Simulation summary

compound & space group & case & theory & remark & result \\
\hline
zinc-blende SiGe & - & vacancy–phosphorus defect pair (V$_\text{Si}$–P$_\text{Si}$), an ordered alloy, charge 0, spin 1/2, about C1 symmetry, nucleus: Ge with 3 Si at 2.42 to 2.50 Å, 3.64 Å from the atom with the most spin & HSE06 & the ground state is unsure; the isotropic part lacks core polarization & isotropic ⁷³Ge hyperfine coupling a -34.5 MHz; axial ⁷³Ge hyperfine coupling b (A∥ = a + 2b) -2.72 MHz \\
SiCl$_{4}$ on NH$_{2}$/H-terminated GaN(10$\bar{1}$0), one NH$_{2}$ per top Ga and one H per top N & - & coverage 1.01 per nm², intact & r²SCAN+rVV10 & at best metastable, as a reacted form is lower in r2SCAN+rVV10 & deformation energy of the surface 1.34 eV; deformation energy of the adsorbate 3.16 eV; interaction energy of the deformed adsorbate and surface -5.70 eV; nonlocal dispersion term of the adsorption energy -0.49 eV; zero-point energy change on adsorption 0.02 eV; highest harmonic wavenumber of the adsorbate 480 cm-1 \\
cleavage of the YCl(SH)–Cl bond in gas-phase YCl$_{2}$(SH) & - & - & ωB97M-V//ωB97X-D3(BJ) & not checked against measurements & bond dissociation energy at 0 K 5.42 eV \\
an O vacancy in amorphous InGaZnO4 of low density (5.53 g/cm³) & - & - & r2SCAN & a learned potential made the glass; not checked against measurements & standard deviation over samples of the long-range migration barrier from the deepest site (charge +2) 0.18 eV \\
polar orthorhombic (Pca21) HfO$_{2}$ with Ca on 3.12% of the cation sites and compensating vacancies on 1.56% of the O sites & - & (001) film at +1% biaxial strain, one quasi-random Hf31CaO63 cell, uniform polarization reversal with oxygen crossing the cation planes, through Pbcm & r2SCAN & the same calculation in r2SCAN+rVV10 missed its lab check; real films switch at far lower fields & intrinsic coercive field from the path's steepest slope (forward) 18.9 MV/cm; intrinsic coercive field from the path's steepest slope (backward) 18.9 MV/cm \\
Si(111), with one H on each top Si atom & - & etch step (*Si)3Si(OH) + H2O(g) → (*Si)2Si(OH)2 + *SiH (H2O breaking the Si-Si back bond), 1.15 nm² cell & transition-state theory on HSE06-D3(BJ)//r²SCAN+rVV10 & r2SCAN+rVV10 missed its lab check on barriers & log10 of the rate of crossing the barrier in s⁻¹ (from the gas at 1 Torr, per free site, 25 °C) -24.6; log10 of the rate of crossing the barrier in s⁻¹ (from the gas at 1 Torr, per free site, 250 °C) -13.2; log10 of the rate of crossing the barrier in s⁻¹ (from the gas at 1 Torr, per free site, 600 °C) -7.0; log10 of the rate constant of crossing the barrier in s⁻¹ (from the adsorbed state, 25 °C) -21.2; log10 of the rate constant of crossing the barrier in s⁻¹ (from the adsorbed state, 250 °C) -7.1; log10 of the rate constant of crossing the barrier in s⁻¹ (from the adsorbed state, 600 °C) 0.4 \\
a free-standing (001) film of 6 cation layers cut from monoclinic (P21/c) Hf0.5Zr0.5O2 & - & Hf and Zr in alternate planes, with 1 × (O added as a peroxide) on each face per 27 Å² cell & one-shot HSE06 on r²SCAN+rVV10 orbitals and geometries & not checked against measurements; the k-mesh can miss a band edge & electron affinity (from the bulk band edge, face with the higher vacuum level) 3.10 eV; electron affinity (from the bulk band edge, face with the lower vacuum level) 2.77 eV \\
gas-phase reaction Pt(iPr-fmd)2 → Pt(iPr-fmd) + iPr-fmd & - & iPr-fmd: N,N'-diisopropylformamidinato & PBE0-D3(BJ) & not checked against measurements & bond dissociation enthalpy at 298 K 443.9 kJ/mol; reaction entropy at 298 K and 1 bar 246 J/(mol K) \\
Ca1 Cu4 In1 & F$\bar{4}$3m & (001) top surface, current along [110], single crystal with fully diffuse surfaces & r²SCAN + a Boltzmann size-effect model & not checked against measurements; its bulk resistivity comes from a calculation that missed its lab check & thin-film resistivity at 295 K (5 nm thick) 22.2 μΩ cm; thin-film resistivity at 295 K (10 nm thick) 18.7 μΩ cm; thin-film resistivity at 295 K (20 nm thick) 16.6 μΩ cm \\
O-loss channel forming SBr⁻ in DEA to gaseous SOBr & - & - & PBE0-D3(BJ)//ωB97X-D3(BJ) & not checked against measurements & thermochemical threshold energy at 0 K 2.29 eV \\
non-crystalline In-Zn oxide of metal composition In:Zn = 1:1 & - & O atom (neighbours Zn at 1.91 Å (which has 4 O), Zn at 1.97 Å (3 O), In at 2.18 Å (5 O), In at 2.48 Å (6 O); 3.02 Å from the defect) at interstitial H (charge -1; as H on metal; nearest metals Zn at 1.6 Å, Zn at 1.8 Å, In at 2.6 Å, In at 2.8 Å and Zn at 3.2 Å) & HSE06 on r²SCAN geometries & such values missed their lab check; a learned potential made the glass; usually not the lowest form at this charge; includes a lasting rearrangement of the glass & quadrupole coupling C_Q of ¹⁷O 2.50 MHz; field-gradient asymmetry η 0.68 \\
InGaZnO4 (R3m) with Hf on 6.25% of the Ga sites (7.7×10²⁰ cm⁻³) & - & crystal with Ga and Zn in separate layers, periodic array of neutral dopants, at the undoped r2SCAN lattice, no spin-orbit coupling & r2SCAN & not checked against measurements & Fermi level above the conduction band edge (undoped host with as many electrons in rigid bands) 1.000 eV; density of states at the Fermi level (undoped host with as many electrons in rigid bands) 1.5e+21 per eV per cm³ \\
single Mo adatom on the Mo_0.75Au_0.25 surface alloy on Mo(110) (alloyed in the top layer only) & - & - & transition-state theory on RPBE with r²SCAN+rVV10's prefactor & not checked against measurements; a lower route may have been missed; the adatom is metastable, as it's lower once it enters or rearranges the surface; the added element's arrangement is assumed; the prefactor is assumed, and may be tenfold off & rate per path of exchange with a surface atom (25 °C) 4e-09 s⁻¹; rate per path of exchange with a surface atom (100 °C) 6.1e-05 s⁻¹; rate per path of exchange with a surface atom (250 °C) 3.6 s⁻¹; rate per path of exchange with a surface atom (400 °C) 1600 s⁻¹ \\
p(2×2)-O/Ir(111) (0.25 ML, fcc hollow) & - & W atom (in Cl5W; bonded to 5 Cl, and to O of the surface) of reacted WCl6 (split into Cl5W (on Ir and O) and Cl (on Ir)), coverage 0.98 per nm² & RPBE ΔSCF on r²SCAN+rVV10 geometries & not checked against measurements; other products may be lower; less sure for a transition metal in a compound & core-level W 4f7/2 binding-energy shift (relative to W bonded to 6 Cl in gaseous WCl6, after adding the adsorbate-free surface's work function) -4.06 eV \\
amorphous 5:1:3 indium-gallium-zinc oxide & - & O atom (bonded to 3 In and 1 Ga; 3.71 Å from the defect) at interstitial H (charge -1; as a hydroxyl; nearest metals Ga at 2.4 Å, Ga at 2.6 Å, Zn at 2.6 Å, In at 2.7 Å and In at 2.8 Å) & r2SCAN & not checked against measurements; a learned potential made the glass; it may ionize in a larger cell; metals trap two of the electrons, and in HSE06 such forms are almost never as stable as charge +1; includes a lasting rearrangement of the glass; without the cell's charged background, about 0.2 eV higher per unit of positive charge; with the core hole its sign may differ & initial-state O 1s binding-energy shift (relative to its element's mean in the defect-free film) 0.32 eV; initial-state O 1s binding-energy shift (relative to the same atom without the defect) 0.11 eV \\
an extra Mo atom in amorphous SiBCN with 8% H & - & charge 0, mean over cells' lowest sites & HSE06 on r²SCAN geometries & not checked against measurements; the glass is a bond-switching model; the guest binds to a flaw of the glass in some cells; the glass settled further in some cells & solution energy (against a free Mo atom) -4.73 eV \\
the reaction Al(EtCp)(CH3)* → Al(CH3)* + (EtCp)* on Al/Ir-terminated IrAl(110) & - & - & harmonic transition-state theory on rev-vdW-DF2 & this method missed its lab check on barriers & log10 of the forward rate constant in s⁻¹ (200 °C) 9.8; log10 of the forward rate constant in s⁻¹ (300 °C) 10.3; log10 of the forward rate constant in s⁻¹ (400 °C) 10.7; log10 of the backward rate constant in s⁻¹ (300 °C, per site at unit coverages) 9.1 \\
non-crystalline Ga-Zn oxide of metal composition Ga:Zn = 1:5 & - & O atom (bonded to 2 Ga and 1 Zn; 2.50 Å from the defect) at interstitial H (charge -1; as a hydroxyl; nearest metals Zn at 2.4 Å, Zn at 2.4 Å, Zn at 2.4 Å, Ga at 2.9 Å and Zn at 2.9 Å) & r2SCAN & such values missed their lab check; a learned potential made the glass; metals trap two of the electrons, and in HSE06 such forms are almost never as stable as charge +1 & quadrupole coupling C_Q of ¹⁷O 5.12 MHz; field-gradient asymmetry η 0.70 \\
C54 TiSi2(001) / 7 atomic planes of N-terminated rock-salt TiN(111) / hcp Ru(0001) junction & - & listed from the bottom up, matched at 3:7:9 surface cells, strained by up to 2.7%, each crystal's close-packed rows turned from the last one's by 18° then 19°, with a the shortest axis and c the longest & RPBE & the same calculation in r2SCAN missed its lab check; an idealized interface & work of adhesion (between the lower TiSi2 and the TiN) 2.09 J/m²; work of adhesion (between the TiN and the upper Ru) 1.90 J/m² \\
β-Si3N4(0001) with 6.0 NH2 and 6.0 NH per nm² & - & Cl atom (in Cl4Si2; bonded to Si; Cl-Si 2.17 Å) of the adsorbed product of the step N-H* + N-Si(SiCl3)Cl2* → (N)2Si(SiCl3)Cl* + HCl (earlier: Si2Cl6 binds at N-H and loses Cl as HCl; SiCl3 = trichlorosilyl), coverage 0.67 per nm² & r²SCAN ΔSCF on r²SCAN+rVV10 geometries & its lab check passed, but had no case like this; the product may have lower forms & core-level Cl 2p3/2 binding energy (from the vacuum level of the adsorbate-free surface, calibrated to one measured line) 202.18 eV \\
H-covered Ge(001)-2×1 & - & reaction BH3(g) + H* → BH2* + H2(g) (exchange with a surface group; the two bonds swap partners) at a surface Ge atom, 2.56 nm² cell & r²SCAN+rVV10 & - & length of the new B-Ge bond in the product 1.97 Å \\
wurtzite Al$_{0.75}$Sc$_{0.25}$N:Zn (6.25% of cation sites) with compensating N vacancies (2.08% of N sites) & - & stress-free, one quasi-random Al33Sc12Zn3N47 cell, uniform polarization reversal through the layered hexagonal structure & PBEsol & - & spontaneous polarization (half the charge switched along c) 113.0 μC/cm² \\
Al(N(CH3)2)2(MeCp) adsorbed on Al/Sc-terminated Al3Sc(111) & - & - & detailed balance with unit sticking on r²SCAN+rVV10//rev-vdW-DF2 & the same calculation in rev-vdW-DF2 missed its lab check on binding energies & log10 of the desorption rate constant in s⁻¹ (200 °C) -2.2; log10 of the desorption rate constant in s⁻¹ (300 °C) 1.9; log10 of the desorption rate constant in s⁻¹ (400 °C) 4.6 \\
bare W(110) & - & reaction acetone → C3H5O* + H* (by C-H scission), 1.13 nm² cell & RPBE//r²SCAN+rVV10 & r2SCAN+rVV10 missed its lab check on barriers; the adsorbed molecule has a nearly broken bond & activation barrier (from the adsorbed state) 0.54 eV \\
MgCl$_{2}$(10$\bar{1}$4) surface & - & top Mg atom (originally bonded to 5 Cl) carrying 1 HCOO (the surface has 1 Cl fewer), 1.56 nm² cell & r²SCAN+rVV10 & - & Bader charge of the Mg atom 1.74 e; total Bader charge of the ligands -0.91 e; outward displacement of the Mg atom -0.15 Å; length of the Mg atom's shortest bond to the surface 2.37 Å; number of the Mg atom's remaining bonds to the surface 4 \\
aqueous equilibrium [Fe(H2O)6]²⁺ + C2H4O7P2⁴⁻ ⇌ [Fe(C2H4O7P2)(H2O)4]²⁻ + 2 H2O & - & ligand, in any protonation state: 1-hydroxyethane-1,1-diphosphonate & r²SCAN-D4/SMD//B3LYP-D4 with 12 explicit outer waters & the same calculation in ωB97M-V/SMD missed its lab check; the method's mean absolute error on like measurements is 1.9 log units & log10 of the binding constant at 25 °C 16.0 \\
B2 YAu & Pm-3m & r2SCAN structure & HSE06 + Boltzmann transport with a constant mean free path & the same calculation in r2SCAN missed its lab check & ordinary weak-field Hall coefficient at 295 K (negative if electron-like) 0.520 ×10⁻¹⁰ m³/C \\
reaction Ru(cymene)(chd)* → Ru(cyclo[CH2CHCHCHCHCH])(cymene)* + H* on Ru(10-11) & - & chd: 1,3-cyclohexadiene, cymene: p-cymene & rev-vdW-DF2 & this method puts whole depositions too far uphill & reaction energy (each species adsorbed separately) -3.52 eV \\
the sublimation Zn2(C6H14NO)2(Et)2(s) → Zn2(C6H14NO)2(Et)2(g) (C6H14NO has SMILES CC([O-])CCN(C)C) & - & molecular crystal, space group P-1, 2 formula units per primitive cell & rev-vdW-DF2 & this method missed its lab check on differences between like compounds; the volume may be wrong, to judge by measurements; this functional's sublimation energies depend on the pseudopotentials & static sublimation energy (no vibrations) 138.4 kJ/mol; sublimation enthalpy at 298 K 134.6 kJ/mol; energy to separate the crystal into unrelaxed molecules 143.1 kJ/mol; energy change of a free molecule on relaxing from its shape in the crystal -4.7 kJ/mol \\
amorphous In-Ga-Zn oxide (In:Ga:Zn = 1:3:6) & - & O atom (bonded to 1 In, 1 Ga and 1 Zn; 3.36 Å from the defect) at an O vacancy (charge +2; the missing O was bonded to 2 In, 1 Ga and 1 Zn; nearest metals In at 2.0 Å, Zn at 2.2 Å, Ga at 2.3 Å, In at 2.7 Å and Zn at 3.3 Å) & r2SCAN & not checked against measurements; a learned potential made the glass; includes a lasting rearrangement of the glass; without the cell's charged background, about 0.2 eV higher per unit of positive charge; with the core hole its sign may differ & initial-state O 1s binding-energy shift (relative to its element's mean in the defect-free film) -0.70 eV; initial-state O 1s binding-energy shift (relative to the same atom without the defect) -0.01 eV \\
two-atom system of uncharged Li and Br in free space & - & lowest electronic state found, positive if the Br end is positive & scalar-relativistic r²SCAN & - & dipole moment (0.35 Å apart) 4.85 D; dipole moment (0.4 Å apart) 4.85 D; dipole moment (0.45 Å apart) 4.08 D; dipole moment (0.5 Å apart) 3.25 D; dipole moment (0.6 Å apart) 2.37 D; dipole moment (0.7 Å apart) 1.79 D \\
Si$_{27}$C$_{18}$O$_{45}$H$_{54}$ supercell representing low-k OSG (SiCOH) with 2 terminal methyls per 3 Si & - & reaction Si-CH3 + H2O → Si-OH + CH4 of one molecule with one Si-CH3 bond, at one 1.83 Å bond picked for a low transition state, with the attacked Si bonded to 3 O and 1 C, and the leaving C to 3 H and 1 Si at angles of 111°, 111° and 111° to the bond & PBE0-D3(BJ) on r²SCAN+rVV10 geometries & not checked against measurements; the glass is a bond-switching model & energy of the molecule beside the bond before it reacts (relative to the free gas and the empty glass) -0.31 eV \\